Crystal, Space group, System, Method, Result
LiMg8Mn2ScV3O15, "Cm, No. 8", -, HSE06, E_f -2.6 eV/atom
K2AuBi, "Cmcm, No. 63", -, mBJ, calculated difference between the lowest direct gap and the fundamental band gap in mBJ 0.06 eV
NiSO4, Cmcm, (112) surface, r2SCAN+U, γ_surf 0.7 J m⁻²
LiMo2O4, "Cc, No. 9", -, r2SCAN+U, total magnetic moment per atom 0.0 Bohr magnetons per atom
Rb2LiSc3S6, "P-3m1, No. 164", -, r2SCAN+rVV10, E_f -2.0 eV/atom
Mn3RhSi, P213, -, r2SCAN, largest atom-resolved magnetic moment 3.83 Bohr magnetons; saturation magnetic polarisation Js 0.57 T; Fermi-level spin polarization magnitude 35 %; energy of the lowest non-ferromagnetic order relative to the ferromagnetic state -78 meV per magnetic atom
Cr2SiBi, "P-1, No. 2", -, r2SCAN+rVV10, mean atomic volume 19 Å3/atom
NbRuS4, "C2/m, No. 12", -, r2SCAN, E_f -0.9 eV/atom
manganese ditelluride (120) surface, "Pnnm, No. 58", -, r2SCAN, work function Φ 5.2 eV
ScAlP, "Cmme, No. 67", -, r2SCAN+rVV10, total magnetic moment per atom 0.0 Bohr magnetons per atom
CuFeVO5, Pnnm, -, r2SCAN, total magnetic moment per atom 0.0 Bohr magnetons per atom
Co2Te3, "P6_3/mcm, No. 193", -, r2SCAN+rVV10, mean atomic volume 20 Å3/atom
SrCu2Sn2Bi4, "P4/mmm, No. 123", -, r2SCAN, calculated density 8.41 g/cc; formation energy ΔEcp relative to the most competing phases 186 meV/atom; cohesive energy 2.85 eV/atom; N(EF) 0.48 per eV per atom
In2SiSe5, "P2_1/c, No. 14", -, r2SCAN+rVV10, calculated density 4.84 g/cc; formation energy ΔEcp relative to the most competing phases 17 meV/atom; cohesive energy 3.55 eV/atom
LiNi, "P-6m2, No. 187", -, PBEsol, calculated density 5.01 g/cc; formation energy ΔEcp relative to the most competing phases 2 meV/atom; N(EF) 0.59 per eV per atom
MgSnSb2, P-42c, -, HSE06, calculated energy band gap 0.3 eV